Simulation summary

Calculations on tetragonal SnIrRuTi (I-4m2) with LDA yield a formation enthalpy of -0.55 eV atom⁻¹.
With MACE-MPA-0 (machine-learned potential), we obtain for GaAl4As5 (I-4m2) a formation enthalpy of -0.46 eV atom⁻¹.
With BEEF-vdW, we obtain for tetragonal PbPtLi2Sr (I4mm) (remark: doubtful: it includes the strain energy of another functional's geometry) a formation enthalpy of -0.47 eV atom⁻¹.
With r2SCAN+D3(BJ)-ATM, we obtain for rhombohedral NaGeCl3 (R3c) a formation enthalpy of -1.41 eV atom⁻¹.
With PBEsol, we obtain for rhombohedral In4ZnP4S (R3m) a formation enthalpy of -0.30 eV atom⁻¹.
With LDA, we obtain for monoclinic BiGaK2O4 (P2/m) a formation enthalpy of -1.75 eV atom⁻¹.
With MACE-MPA-0 (machine-learned potential), we obtain for monoclinic ZrBaSi2O7 (C2) a formation enthalpy of -3.15 eV atom⁻¹.
With r2SCAN, we obtain for hexagonal ZnZr6P2 (P-62m) a formation enthalpy of -0.83 eV atom⁻¹.
With HSE06, we obtain for HfTiPd4Al2 (P-6m2) (remark: doubtful: it includes the strain energy of another functional's geometry) a formation enthalpy of -0.89 eV atom⁻¹.
Calculations on monoclinic VHgCdO4 (Cm) with LDA (remark: doubtful: it includes the strain energy of another functional's geometry) yield a formation enthalpy of -1.53 eV atom⁻¹.
Calculations on trigonal ThNa2Br3Cl3 (P31m) with rVV10 yield a formation enthalpy of -2.08 eV atom⁻¹.
Calculations on tetragonal In2Sc4C (I4/mmm) with SOGGA yield a formation enthalpy of -0.46 eV atom⁻¹.
With PBEsol, we obtain for orthorhombic MgSnPBi (I2_12_12_1) a formation enthalpy of -0.10 eV atom⁻¹.
With N12, we obtain for monoclinic Pb2SnO6 (C2/m) a formation enthalpy of -1.07 eV atom⁻¹.
With r2SCAN+D3(BJ)-ATM, we obtain for orthorhombic Ba3BrCl5 (Amm2) a formation enthalpy of -2.95 eV atom⁻¹.
Calculations on MgAg2SiTe4 (I-4) with PET-MAD-S 1.6 (machine-learned potential) yield a formation enthalpy of -0.35 eV atom⁻¹.
With LDA, we obtain for trigonal Zn3CdBe4S8 (P3m1) (remark: doubtful: it includes the strain energy of another functional's geometry) a formation enthalpy of -0.94 eV atom⁻¹.
Calculations on LaYGa2Ge2 (P-3m1) with PBEsol (remark: doubtful: the cell's symmetry or starting geometry may have kept it from a lower structure) yield a formation enthalpy of -0.73 eV atom⁻¹.
Calculations on tetragonal BSi2As (I-42d) with RPA@r2SCAN yield a formation enthalpy of -0.10 eV atom⁻¹.
Calculations on KRuSe2 (R3m) with PET-OMat-S (machine-learned potential) yield a formation enthalpy of -0.49 eV atom⁻¹.
With optPBE-vdW, we obtain for tetragonal AlZn3Ba (I4mm) a formation enthalpy of -0.26 eV atom⁻¹.
Calculations on cubic HfSi7 (Fm-3m) with PET-OMat-S (machine-learned potential) yield a formation enthalpy of 0.25 eV atom⁻¹.
Calculations on GaGeO3 (P-31m) with MS2 (remark: doubtful: it includes the strain energy of another functional's geometry) yield a formation enthalpy of -1.67 eV atom⁻¹.
With r2SCAN, we obtain for orthorhombic CuPS (Pmn2_1) a formation enthalpy of -0.14 eV atom⁻¹.
Calculations on monoclinic SnBe2GeP2As2 (C2) with r2SCAN yield a formation enthalpy of -0.27 eV atom⁻¹.
Calculations on tetragonal Zr3HfO8 (I-42m) with r2SCAN yield a formation enthalpy of -3.80 eV atom⁻¹.
With PBEsol, we obtain for SrAg4In (F-43m) a formation enthalpy of -0.22 eV atom⁻¹.
With HSE06, we obtain for tetragonal Cu2RhMg3 (P4/mmm) (remark: doubtful: it includes the strain energy of another functional's geometry) a formation enthalpy of -0.31 eV atom⁻¹.
Calculations on CuSc4C2S (P-6m2) with optPBE-vdW (remark: doubtful: it includes the strain energy of another functional's geometry) yield a formation enthalpy of -0.94 eV atom⁻¹.
Calculations on K3TlIn2I6 (Cm) with LDA (remark: doubtful: it includes the strain energy of another functional's geometry) yield a formation enthalpy of -1.16 eV atom⁻¹.
With BEEF-vdW, we obtain for NaZr2AsTe2 (R-3m) a formation enthalpy of -1.02 eV atom⁻¹.
With MS0, we obtain for triclinic Hg3Sb2BrCl (P1) (remark: doubtful: it includes the strain energy of another functional's geometry) a formation enthalpy of -0.29 eV atom⁻¹.